Simulation summary

Be_{Ga}–Fe_{Ga} in monoclinic Ga2O3 (charge -1, spin 5/2, on the Ga site with 4 O at a mean 1.84 Å and the Ga site with 6 O at a mean 2.00 Å, about C1 symmetry) was studied in HSE06, where its total net spin on beryllium atoms equals 0.01 electrons, its total net spin on iron atoms equals 4.29 electrons, its total net spin on gallium atoms equals 0.03 electrons and its total net spin on oxygen atoms equals 0.68 electrons.
Within DD-PBE0 on HSE06 geometries, Be on C's site next to Be on C's site in C [Fd-3m] (charge 0, spin 1, about C3v symmetry) is found to have a total net spin on beryllium atoms of 0.18 electrons and a total net spin on carbon atoms of 1.81 electrons.